When monoclinic WPO4F [#15] (-1% biaxial strain in the (001) plane) is calculated with GGA-PBEsol, the density of states within about 0.4 eV of the Fermi energy is 0.698 states/eV per atom, the strain energy E_s is 1.334 meV/atom and the mean biaxial stress (tension positive) is -1.267 GPa.

When CTi2 [P-3m1] (on the lattice of CV2) is calculated with AM05, the density of states within about 0.2 eV of the Fermi energy is 0.565 states/eV per atom and the average electron speed at the Fermi level is 2.998 10⁵ m/s.

When CaAgSe2 [P4/mmm] is calculated with WC, the bulk elastic modulus is 65 GPa.

When Mn2Fe3Co2Pt [C2/m] is calculated with GGA-PBEsol, the net magnetic moment μ is 2.20 Bohr magnetons per atom.

We ran r²SCAN on Cu2ZnSiS4 [Pc] (-1.5% biaxial strain in the (001) plane) and found that its calculated band gap is 2.22 eV. Experiment gives unstrained Cu2ZnSiS4 (α, orthorhombic) a band gap of 3.04 eV.

When hexagonal CaAl2P2 [#194] is calculated with r²SCAN, the calculated band gap is 0.53 eV.

We ran PBEsol+DMFT on tetragonal Ir2CoAl2 [#139] and found that its maximum long-time d-shell magnetic moment in the paramagnetic phase is 1.808 Bohr magnetons and its largest instantaneous d-electron local moment is 1.963 Bohr magnetons.

When Fe2PtCo3Ir2 [Pmmm] (on the lattice of Fe2PtPd3Ir2) is calculated with PBEsol+DMFT, the maximum long-time d-shell magnetic moment in the paramagnetic phase is 2.540 Bohr magnetons and the largest instantaneous d-electron local moment is 2.809 Bohr magnetons.

When orthorhombic Sc2NiSi4 [#72] is calculated with BEEF-vdW, the density of states within about 0.4 eV of the Fermi energy is 0.453 states/eV per atom.

We ran TPSS on triclinic C10H24Cu2N4O8 [#2] (at 4 GPa) (remark: not the ground state) and found that its net magnetic moment μ is 0.00 Bohr magnetons per atom.

We ran r2SCAN+SOC on monoclinic TaNb2MoC4 [#8] (+5.4% shear strain between [100] and [010]) and found that its density of states within about 0.2 eV of the Fermi energy is 0.267 states/eV per atom.

When Ba2Zn4Si3GeO14 [Pm] is calculated with DD-PBE0, the calculated band gap is 6.47 eV.

When monoclinic Sn2Pb7Si [#8] (at 2 GPa) is calculated with r2SCAN+rVV10, the density of states within about 0.2 eV of the Fermi energy is 0.176 states/eV per atom.

When triclinic Cu2ZnCdGa2S6 [#1] (-2.4% biaxial strain in the (001) plane) is calculated with GW (G₀W₀@PBE), the calculated band gap is 1.11 eV.

When rhombohedral Sr2CaB6O12 [#148] (on the lattice of Ba2CaB6O12) is calculated with HSE, the average nearest-neighbor distance is 1.523 angstrom and the avg. NN distance at the Sr site (9 neighbors) is 2.829 angstrom.

When Hf2Ni4ZnGa [P-31m] is calculated with r²SCAN, the average volume per atom is 14.0 Å³/atom.

We ran vdW-DF-C09 on monoclinic Ti10TaNb [#12] (+3.6% biaxial strain in the (001) plane) and found that its density of states within about 0.4 eV of the Fermi energy is 1.714 states/eV per atom.

We ran r²SCAN on In2AlPAs2 [P3m1] (at 3 GPa) and found that its harmonic mean of the directional hole effective masses is 0.199 m₀.

We ran B3LYP on trigonal Sn2NiF6 [#147] (spins alternating (10-10) planes) and found that its maximum spin magnetic moment on a single atom is 1.770 Bohr magnetons.

We ran PET-OMat-S (machine-learned potential) on tetragonal Co2Al2Cu3 [#107] and found that its Voigt–Reuss–Hill shear modulus is 47.82 GPa, its isotropic Young's modulus in the Voigt–Reuss–Hill (VRH) scheme is 129.7 GPa, its C11 is 167.6 GPa, its C12 is 150.6 GPa, its C13 is 140.6 GPa and its C33 is 157.4 GPa.

When C6H2F4O2 [P21/c] is calculated with HSE06+D3, the a-axis lattice constant is 6.689 angstrom, the unit cell dimension b is 4.680 angstrom, the cell parameter along the c axis is 10.27 angstrom, the ρ_calc is 2.019 g/cm^3, the average nearest-neighbor distance is 1.240 angstrom and the conventional-cell β is 111.3 deg.

We ran GW (G₀W₀@r2SCAN) on a 2D sheet of GaB3N2P2 (+1% uniaxial strain in its plane, at right angles to a shortest lattice vector) and found that its calculated min. direct gap is 3.800 eV.

We ran HSE on tetragonal UCoGa5 [#123] (+1% biaxial strain in the (001) plane) and found that its calculated band gap is 0.00 eV. In the lab, unstrained UCoGa5 (P4/mmm) shows a band gap of 0 eV (a metal, no gap).

When Cd7S2Se2Te3 [R-3m] is calculated with r²SCAN, the density of states within about 0.4 eV of the Fermi energy is 0.201 states/eV per atom.

When tetragonal Y2Co2O5 [#84] is calculated with PBEsol+DMFT, the maximum long-time d-shell magnetic moment in the paramagnetic phase is 0.983 Bohr magnetons, the largest instantaneous d-electron local moment is 1.542 Bohr magnetons and the quasiparticle mass enhancement is 3.333.

When orthorhombic dimolybdenum carbide (+0.5% biaxial strain in the (100) plane) is calculated with HISS, the density of states within about 0.4 eV of the Fermi energy is 0.394 states/eV per atom, the strain energy E_s is 1.009 meV/atom and the mean biaxial stress (tension positive) is 2.703 GPa.

When rhombohedral Tl4MnSnF12 [#166] (at 8 GPa) is calculated with PBEsol+U, the net magnetic moment μ is 0.17 Bohr magnetons per atom.

We ran HSE on tetragonal RuIn3 [#136] (-2.4% uniaxial strain along [100]) and found that its average volume per atom is 22.1 Å³/atom.

When monoclinic gadolinium dicarbide (GdC2) [#12] is calculated with HSE, the bulk elastic modulus is 113 GPa.

When Pb2B2SiO7 [P-421m] is calculated with GGA-PBEsol, the effective mass of electrons is 1.07 m₀.

When Ag2SbAsSe4 [Imma] is calculated with r²SCAN, the ρ_calc is 6.686 g/cm^3, the average nearest-neighbor distance is 2.796 angstrom, the a-axis lattice constant is 7.930 angstrom, the unit cell dimension b is 8.078 angstrom, the cell parameter along the c axis is 11.29 angstrom and the avg. NN distance at the Sb site (6 neighbors) is 2.859 angstrom.

We ran GGA-PBEsol on Ga2RuIr [Fm-3m] (remark: doubtful) and found that its average electron speed at the Fermi level is 7.030 10⁵ m/s.